DFT results

Formula  Symmetry  Method  Remark  Formation energy [eV per atom]
Be3HgSe4  P-43m  DFT-LDA  -  -0.59
HfIn2Pt12Zr  I4/mmm  AM05  doubtful: it includes the strain energy of another functional's geometry  -0.76